Computed values

With r2SCAN+U, we obtain for monoclinic Ba₂VO₄ (P2₁/c) a minimum V–O interatomic distance of 1.77 Å and a minimum Ba–O interatomic distance of 2.59 Å.